{"formula": "Sc3Zn2Al", "sg": "P4/mmm", "xc": "r²SCAN", "per-atom electron population of the occupied Sc(3d) states": 2.1, "centroid of the occupied Sc 3d PDOS (E_F = 0) [eV]": -1.63, "per-atom electron population of the occupied Zn(3d) states": 9.9, "centroid of the occupied Zn 3d PDOS (E_F = 0) [eV]": -7.27, "per-atom electron population of the occupied Al(3p) states": 2.6, "centroid of the occupied Al 3p PDOS (E_F = 0) [eV]": -2.45}
{"formula": "BaCa6O(AsO4)4", "sg": "R-3m", "xc": "r²SCAN", "per-atom electron population of the occupied Ba(5p) states": 5.9, "band center ε_5p − E_VBM of occupied Ba states [eV]": -11.41, "per-atom electron population of the occupied As(4s) states": 0.5, "band center ε_4s − E_VBM of occupied As states [eV]": -8.94, "per-atom electron population of the occupied As(4p) states": 1.2, "band center ε_4p − E_VBM of occupied As states [eV]": -5.54}
{"formula": "C6H12CuN2O8", "sg": "Fdd2", "xc": "r2SCAN+rVV10", "per-atom electron population of the occupied N(2p) states": 4.3, "band center ε_2p − E_VBM of occupied N states [eV]": -7.80, "per-atom electron population of the occupied H(1s) states": 0.5, "band center ε_1s − E_VBM of occupied H states [eV]": -7.28, "per-atom electron population of the occupied Cu(3d) states": 9.2, "band center ε_3d − E_VBM of occupied Cu states [eV]": -1.91}
{"formula": "SrNiRhSb2", "sg": "P4/nmm", "xc": "r²SCAN", "per-atom electron population of the occupied Sb(5p) states": 3.7, "centroid of the occupied Sb 5p PDOS (E_F = 0) [eV]": -3.57}